## (101)-oriented ThCr2Si2-type LaCo2P2 surface, thickness t = 3.5 Å
DFT-r2SCAN results
near-Fermi-level density of states (DOS, window half-width ≈ 0.2 eV): 0.748 states/eV per atom
spin polarization P close to the Fermi level: -65.71 %
largest atomic spin magnetic moment: 0.824 Bohr magnetons

## (100)-oriented monoclinic TiMo5 surface (No. 10), thickness t = 10.9 Å
DFT-PBEsol results
near-Fermi-level density of states (DOS, window half-width ≈ 0.2 eV): 0.886 states/eV per atom

## (111)-oriented NaTl-type LiCd surface (No. 227), thickness t = 3.8 Å
DFT-PBEsol results
remark: doubtful
near-Fermi-level density of states (DOS, window half-width ≈ 0.2 eV): 0.292 states/eV per atom

## rhombohedral NaSn2As2 (No. 166)
DFT-PBE results
near-Fermi-level density of states (DOS, window half-width ≈ 0.2 eV): 0.324 states/eV per atom

## (100)-oriented tetragonal RuCuAl4 surface (No. 97), thickness t = 5.9 Å
DFT-PBEsol results
near-Fermi-level density of states (DOS, window half-width ≈ 0.2 eV): 0.705 states/eV per atom

## (110)-oriented tetragonal ordered CdS0.5Se0.5 surface (No. 123), thickness t = 13.8 Å
PBEsol+D3(BJ) results
remark: doubtful
near-Fermi-level density of states (DOS, window half-width ≈ 0.2 eV): 0.106 states/eV per atom

## hexagonal HfN (No. 194)
DFT-PBE results
near-Fermi-level density of states (DOS, window half-width ≈ 0.2 eV): 0.263 states/eV per atom

## hexagonal InCu2Sb (No. 187)
DFT-PBE results
near-Fermi-level density of states (DOS, window half-width ≈ 0.2 eV): 0.318 states/eV per atom
Fermi velocity averaged over the Fermi surface: 9.712 10⁵ m/s
G_VRH: 30.67 GPa
modulus of elasticity (Hill average): 81.24 GPa
C11: 109.9 GPa
C12: 72.38 GPa

## TiGe2, film, in (001) orientation,, ~11 Å thick, outermost Ti replaced by Mo
DFT-PBE results
near-Fermi-level density of states (DOS, window half-width ≈ 0.2 eV): 0.734 states/eV per atom

## TiS (P-6m2), (11-20) surface, 8.2 Å film
BLYP results
near-Fermi-level density of states (DOS, window half-width ≈ 0.2 eV): 0.924 states/eV per atom

## (10-10)-oriented trigonal Ta2NbC3 surface (No. 164), thickness t = 10.9 Å
DFT (LDA) results
near-Fermi-level density of states (DOS, window half-width ≈ 0.2 eV): 0.430 states/eV per atom

## InBNSb (R3m)
DFT-PBEsol results
near-Fermi-level density of states (DOS, window half-width ≈ 0.2 eV): 0.128 states/eV per atom